First-principles data

crystal  case  functional  remark  ¹⁷O C_Q [MHz]
amorphous form of InGaZnO4  O atom (bonded to 2 In and 2 Zn; 3.68 Å from the defect) at an O vacancy holding one H (charge +1; as H on metal; the missing O was bonded to 3 In and 1 Zn; nearest metals Zn at 1.8 Å, In at 2.2 Å, In at 2.3 Å, In at 2.5 Å and Zn at 3.0 Å)  HSE06 on r2SCAN geometries  such values missed their lab check; a learned potential made the glass  -3.11